Simulation summary

interface between crystalline ZrN and amorphous Al2O3 / r²SCAN with HSE06 band edges (remark: a learned potential made the glass; doubtful) / p-type barrier height: 5.237 eV
β-Ga2O3(001)/Sm interface / r²SCAN with HSE06 band edges (remark: this method failed its lab check; 4f levels left out) / n-type barrier height: -0.12 eV / p-type barrier height: 4.31 eV
gold contact on beta-phase Ga2O3, Au(001)/β-Ga2O3(100), with nitrogen on the oxygen site at the interface, sheet concentration of 2.83×10¹⁴ atoms/cm² / DFT-HSE06 (remark: an idealized interface; the same calculation in r2SCAN failed its lab check on Si and Ge) / E_seg from bulk β-Ga2O3: -1.49 eV / n-SBH shift relative to the undoped interface: 0.68 eV
orthorhombic CaZrO3(100)/rutile IrO2(100) interface / r²SCAN+rVV10 (remark: an idealized interface; this method failed its lab check) / static (relaxed-ion) inverse interfacial capacitance: 1.1 m²/F / relaxed-ion equivalent oxide thickness change ΔEOT: 0.4 Å
R-3m Ba2NF(10-14) on Pm-3m ScF3(100) / r²SCAN+rVV10 / work per unit area to separate the interface into two free surfaces: 1.88 J/m² / minimum distance across the interface d_min: 2.04 Å / interface dipole Δ: -3.51 eV
AlGaAs2(110)/Pd2Si interface / r²SCAN with HSE06 band edges (remark: this method failed a lab check: a barrier's change between two contacts on one III–V crystal; this method failed a lab check: a barrier's change between two nitrides or other such compounds on Si or Ge) / n-type barrier height: 1.03 eV / p-type barrier height: 0.71 eV
L21 Co2FeAl(100)/cubic KMgF3(100) interface / r²SCAN+rVV10 / minimum distance across the interface d_min: 2.20 Å / interface dipole Δ: 1.39 eV
cubic Li2Se(110) on orthorhombic Ca2SnO4(010) / r²SCAN+rVV10 with HSE06 band edges / valence band offset (film relative to the substrate): 2.12 eV / conduction band offset (film relative to the substrate): 1.33 eV
hcp Er(10-10)/spinel MgIn2S4(100) interface / r²SCAN+rVV10 (remark: this method failed a lab check: work of separation) / work per unit area to separate the interface into two free surfaces: 2.98 J/m²
Fd-3m YIr2(100) on Im-3m Nb(100) / r²SCAN+rVV10 / work per unit area to separate the interface into two free surfaces: 5.00 J/m² / minimum distance across the interface d_min: 2.47 Å / contact potential: 1.18 eV
W in place of Ti at the interface of C49-TiSi2(010) on Si(001), 0.84×10¹⁴ per cm² / DFT-r2SCAN (remark: the contact is strongly strained; an idealized interface; this method failed its lab check) / segregation energy E_seg referenced to C49-TiSi2 bulk (negative = favors interface): -0.90 eV
interface between crystalline MoTaN2 and amorphous HfSiO4, interfacial oxygen 2 nm⁻² / DFT-r2SCAN (remark: a learned potential made the glass) / vacuum work function of the separated metal slab: 4.466 eV / unrelaxed work of separation: 2.163 J/m²
P-4m2 AlInP2(100) [zincblende (110)] on F-43m GaAs(110) / r²SCAN+rVV10 / reversible work per unit area to separate the interface into two free surfaces: 1.97 J/m² / closest atomic contact across the interface: 2.36 Å / interface dipole Δ: 0.04 eV
cubic CuI(100)/cubic CdS(100) interface, coincidence cell 2 / r²SCAN+rVV10 / reversible work per unit area to separate the interface into two free surfaces: 1.46 J/m² / closest atomic contact across the interface: 2.21 Å / interface dipole Δ: -0.15 eV
Cu(111)/Li2SiO3(100) interface / r²SCAN+rVV10 with HSE06 band edges / n-type barrier height: 3.56 eV
rhombohedral ZnTiO3(0001) covered by kagome CoSn(0001) / r²SCAN+rVV10 with HSE06 band edges (remark: this method failed a lab check: a barrier's change between two metals on one substrate) / n-type barrier height: 2.11 eV / p-type barrier height: 2.65 eV